First-principles data

Hf3ZrC4 in P4/mmm | DFT-HSE06 | ΔHf -1.05 eV per atom
RbIBr2 in R-3m | DFT-PBEsol | ε∞ (isotropic average) 3.951 | n∞ (orientational average) 1.988 | refractive index difference ne − no 0.641
ReMoB₂ in Amm2 | DFT (LDA) | ΔHf -0.38 eV per atom
Be₂Si₂BiSb₃ in C2 | DFT-HSE06 (remark: doubtful: it includes the strain energy of another functional's geometry) | ΔHf 0.08 eV per atom
Al₂CS in I-42d | DFT-r2SCAN | bulk modulus K 122 GPa
K₂BaTa₂O₇ in I4/mmm | DFT-PBEsol | elastic tensor component C13 46.74 GPa | elastic tensor component C33 136.9 GPa | elastic tensor component C44 33.43 GPa | Hill-averaged Poisson ratio 0.264 | polycrystalline P-wave velocity 5.348 km s⁻¹ | transverse wave speed cT in a polycrystalline solid 3.028 km s⁻¹
Ta₂V₂CN in Imm2 | r2SCAN+SOC | density of states within about 0.2 eV of the Fermi energy 0.780 states/eV per atom
Hf₂Ta₃Rh in R-3m | SevenNet-l3i5 (machine-learned potential) | V/N 19.1 Å3/atom
KAgTl2O2 in Cm | r2SCAN+D3(BJ)-ATM | me* 0.38 m_0
Ga₃BN₃As in P3m1 | DFT-HSE06 (remark: doubtful: the cell is unstable against strain in DFT) | elastic tensor component C11 219.2 GPa | elastic tensor component C12 129.9 GPa | elastic tensor component C13 4.49 GPa | elastic tensor component C33 36.81 GPa | elastic tensor component C44 -8.33 GPa
InGaAlBAs₄ in I-4, on the lattice of InGaAlBP4 | DFT-PBEsol (remark: doubtful) | static dielectric constant κ 13.5
LaNbS₄ in I4₁/a | TM | V/N 24.6 Å3/atom